Simulation summary

rVV10 run on Ta₇Se₁₂ (C2/m) finished: density of electronic states g(E) within roughly 0.4 eV on either side of the Fermi level = 0.540 states/eV per atom
r²SCAN-L run on WOs₂Sn (P4/mmm) finished: density of electronic states g(E) within roughly 0.4 eV on either side of the Fermi level = 0.694 states/eV per atom
HSE run on Nb4N5 (I4/m), O substituting for N (5-fold site), 1 in 20 finished: density of electronic states g(E) within roughly 0.4 eV on either side of the Fermi level = 0.161 states/eV per atom
r²SCAN+SOC run on In₇Sn₅ (Pmm2) finished: density of electronic states g(E) within roughly 0.4 eV on either side of the Fermi level = 0.429 states/eV per atom
r²SCAN+rVV10 run on CoNi₃Cu₂Al₆ (P4mm) finished: density of electronic states g(E) within roughly 0.4 eV on either side of the Fermi level = 0.311 states/eV per atom, DOS spin polarization near E_F = 2.48 %, highest spin magnetic moment among all atomic sites = 0.774 μ_B
GGA-PBEsol run on NaBi2 (Fd-3m), Pb substituting for Bi, 1 in 16 (remark: doubtful) finished: density of electronic states g(E) within roughly 0.4 eV on either side of the Fermi level = 0.296 states/eV per atom
DFT-LDA run on Ti₂SiAsTe₂, neutral v(Si) in a sheet, cell size N_atoms = 24 finished: density of electronic states g(E) within roughly 0.4 eV on either side of the Fermi level = 0.510 states/eV per atom
r²SCAN run on Co₃Ni₃Cu (P6₃/m) finished: density of electronic states g(E) within roughly 0.4 eV on either side of the Fermi level = 0.930 states/eV per atom, DOS spin polarization near E_F = -68.79 %, highest spin magnetic moment among all atomic sites = 1.996 μ_B
r²SCAN+D4 run on Ca₃InO (Pm-3m), neutral v(In), cell size N_atoms = 35 finished: density of electronic states g(E) within roughly 0.4 eV on either side of the Fermi level = 0.426 states/eV per atom
OFR2 run on ZrNbTe4 (P-3m1) finished: density of electronic states g(E) within roughly 0.4 eV on either side of the Fermi level = 0.504 states/eV per atom
BEEF-vdW run on Sc₂RhGa₈ (Cmmm), Hf(Sc), substituted fraction x = 1/6 finished: density of electronic states g(E) within roughly 0.4 eV on either side of the Fermi level = 0.331 states/eV per atom
r²SCAN run on YRu₂Ga₂C (P4/mmm), Ag(Ru), substituted fraction x = 1/8 finished: density of electronic states g(E) within roughly 0.4 eV on either side of the Fermi level = 0.439 states/eV per atom